Computed values

The neutral point defect Sn_Ge (next to 4 Si) in monoclinic Ge₆Si₅Sn in No. 3 (24-atom cell, μi = μi(pure element)) was studied in SOGGA11, where its defect formation energy equals 0.43 eV.
Within rVV10, the neutral point defect V_Se (site 1 of 4) in monoclinic ordered PtS₀.₅SeTe₀.₅ in No. 6 (24-atom cell, μi = μi(pure element)) is found to have a defect formation energy of 1.85 eV.
The neutral point defect V_Ag in tetragonal Ag₂La₅Sb in No. 140 (32-atom cell, μi = μi(pure element)) was studied in r2SCAN+SOC (remark: doubtful: it includes the strain energy of another functional's geometry), where its defect formation energy equals 1.05 eV.
Within r²SCAN, the neutral point defect V_P (site 2 of 2) in monoclinic P₃S₄Sc₈ in No. 12 (30-atom cell, μi = μi(pure element)) is found to have a defect formation energy of 3.75 eV.
Within MACE-MPA-0 (machine-learned potential), the neutral point defect Hᵢ in tetragonal C₄TaTi₄ in No. 87 (36-atom cell, μi = μi(pure element)) is found to have a defect formation energy of -0.67 eV.
A neutral Y vacancy (next to 3 Ge, 2 Se and 1 Te) in Y6Ge3Se2Te in C2/m (36-atom cell, from the pure elements) was studied in r2SCAN+D3(BJ)-ATM (remark: doubtful: it includes the strain energy of another functional's geometry), where its defect formation energy equals 5.20 eV.
Within HSE, the neutral point defect Cᵢ in monoclinic Al₄Au₈Y in No. 12 (26-atom cell, μi = μi(pure element)) (remark: doubtful: it includes the strain energy of another functional's geometry) is found to have a defect formation energy of 3.20 eV.
The neutral point defect Ta_Nb in tetragonal Al₃Co₃NbTa in No. 99 (32-atom cell, μi = μi(pure element)) was studied in PET-OMat-S (machine-learned potential), where its defect formation energy equals 0.17 eV.
The neutral point defect V_Pb (site 1 of 3) in orthorhombic ordered PbS₀.₈Te₀.₂ in No. 71 (30-atom cell, μi = μi(pure element)) was studied in BLYP (remark: doubtful: it includes the strain energy of another functional's geometry), where its defect formation energy equals 1.47 eV.
Within r²SCAN, the neutral point defect V_O (site 6 of 8) in monoclinic HfO₈Sn₃ in No. 8 (36-atom cell, μi = μi(pure element)) is found to have a defect formation energy of 4.38 eV.
Within r²SCAN, the neutral point defect v_V in tetragonal AuNiV₂ in No. 123 (32-atom cell, μi = μi(pure element)) is found to have a defect formation energy of 1.71 eV.
The neutral point defect Ag_Te in tetragonal Ag₃Pd₄Te in No. 139 (32-atom cell, μi = μi(pure element)) was studied in r2SCAN+SOC, where its defect formation energy equals 0.24 eV.
A neutral Y vacancy in Mg2YPd3 in P4/mmm (24-atom cell, from the pure elements) was studied in MACE-MPA-0 (machine-learned potential), where its defect formation energy equals 2.55 eV.
Within SevenNet-0 (machine-learned potential), the neutral point defect Pbᵢ in trigonal O₆PbSrTe in No. 149 (27-atom cell, μi = μi(pure element)) is found to have a defect formation energy of 0.29 eV.
Within GGA-PBEsol, a neutral Si-on-Ni antisite in Rh4NiSi2 in R-3m (28-atom cell, from the pure elements) is found to have a defect formation energy of -1.97 eV.
Within HSE, a neutral C vacancy (next to 5 Ti and 1 V) in Ti2VC2 in C2/m (30-atom cell, from the pure elements) (remark: doubtful: it includes the strain energy of another functional's geometry) is found to have a defect formation energy of 2.28 eV.